crystal  system  method  remark  intrinsic coercive field from the path's steepest slope (forward) [MV/cm]  intrinsic coercive field from the path's steepest slope (backward) [MV/cm]
wurtzite GaN with Be on 16.7% of the cation sites and Ti on 16.7% of the cation sites  stress-free, one quasi-random Ga32Be8Ti8N48 cell, uniform polarization reversal through the layered hexagonal structure  r²SCAN+rVV10  this method missed its lab check; real films switch at far lower fields  25.1  25.4
polar orthorhombic HfO2 (space group 29) with cation-site Na at 6.25% and compensating O vacancies on 4.69% of the O sublattice  zero stress, single Hf30Na2O61 SQS, homogeneous polarization switching via Pbcm, O ions crossing the cation planes  LDA  the same calculation in r2SCAN+rVV10 missed its lab check; real films switch at far lower fields  23.5  20.5
polar orthorhombic (Pca21) HfO2 with Al on 6.25% of the cation sites and W on 3.12% of the cation sites  zero stress, single Hf29Al2WO64 SQS, homogeneous polarization switching via Pbcm, O ions crossing the cation planes  r²SCAN+rVV10  this method missed its lab check; real films switch at far lower fields  16.4  16.8
polar orthorhombic (Pca21) HfO2 with Ba on 6.25% of the cation sites and Ta on 12.5% of the cation sites  no applied stress, Hf26Ta4Ba2O64 quasirandom supercell (one configuration), homogeneous reversal via polar-spacer layer interchange  r²SCAN+rVV10  this method missed its lab check; real films switch at far lower fields  10.7  8.4